NiRu<sub>2</sub> (space group #189) was studied in MACE-MPA-0 (machine-learned potential), where its bulk modulus equals 280 GPa.

Within PBEsol, Tl<sub>2</sub>Fr<sub>2</sub>I<sub>3</sub>Br (space group #6) is found to have a bulk modulus of 14 GPa.